DFT results

compound & system & functional & remark & transition level above valence band (+1/0) [eV] \\
\hline
single Ni interstitial in amorphous sp² BN & average of the lowest-energy sites of the cells & r2SCAN+rVV10 on r2SCAN geometries & not checked against measurements; the glass is a bond-switching model & 1.06 \\